Calculated properties

Pd$_{40}$NbMg$_{8}$Sb$_{7}$ (space group I4/mmm), (112) surface by DFT (r2SCAN) => work function 4.45 eV
orthorhombic lanthanum yttrium oxide (space group Pnma), Ag at an interstitial site (Ag$_\text{i}$) by r²SCAN, against HSE06's band edges => donor ionization energy 2.23 eV, acceptor ionization energy 4.08 eV, distance of the deepest charge transition level from the closer band edge 2.23 eV
Cr3B2 (space group P4/mbm) by DFT (PBEsol) => density 6.78 g/cm3, decomposition energy (negative if stable) 10 meV/atom, total DOS at the Fermi energy 0.76 per eV per atom; vs measured: Cr3B2 (phase not stated): density = 6.1 g/cm³
Zn2InBi5 (space group Cm), (20-1) surface by RPBE (remark: relaxed again to a volume 9% larger than its try's) => energy of hydrogen adsorption with the revised Perdew–Burke–Ernzerhof (RPBE) functional 0.42 eV
Sc4Se3S (space group Cmmm) by DFT (r2SCAN) => density 4.72 g/cm3, decomposition energy (negative if stable) 36 meV/atom, atomisation energy per atom 5.21 eV per atom, total DOS at the Fermi energy 0.50 per eV per atom
NbSiO4 (space group I41/a) by DFT (r2SCAN) => formation enthalpy -2.79 eV per atom
Hf4SnC3 (space group P63/mmc) by r²SCAN+rVV10 => magnetic moment 0.00 Bohr magnetons per atom
TaSc$_{3}$N$_{4}$ (space group Pm$\bar{3}$m), neutral N monovacancy (VN) by DFT (r2SCAN) => total magnetic moment change ΔM upon vacancy formation 0.00 μB
Ti$_{2}$ScN$_{2}$ (space group P$\bar{3}$m1), (01$\bar{1}$2) surface by DFT (r2SCAN) => specific surface energy 1.54 J m⁻²
La2MgPd2 (space group P4/mbm), (211) surface by DFT (r2SCAN) => specific surface energy 0.94 J m⁻²
AuCd$_{3}$Ag$_{8}$Ge$_{4}$Te$_{12}$Se$_{4}$ (space group Cm), (20$\bar{1}$) surface by r²SCAN+rVV10 (remark: perhaps lowered by a distortion) => specific surface energy 0.47 J m⁻²
Bi$_{3}$Sr$_{5}$O (space group I4/mcm) by r²SCAN+rVV10 => magnetic moment 0.00 Bohr magnetons per atom
Ga$_{3}$ZnTi$_{4}$ (space group Fmmm) by DFT (r2SCAN) => density 6.30 g/cm3, decomposition energy (negative if stable) 12 meV/atom, atomisation energy per atom 4.06 eV per atom, total DOS at the Fermi energy 0.67 per eV per atom
Sc5Se8 (space group C2/m) by r²SCAN+rVV10 => shear modulus μ 23 GPa, elastic modulus (E) 60 GPa
CoTiP (space group Pnma), (210) surface by RPBE => energy of hydrogen adsorption with the revised Perdew–Burke–Ernzerhof (RPBE) functional -0.83 eV, E$_{ads}$ of OH (RPBE) -0.82 eV, RPBE adsorption energy of H relative to that of OH -0.01 eV
Ag2HgSiTe4 (space group I-42m), (103) surface by r²SCAN+rVV10 => specific surface energy 0.42 J m⁻²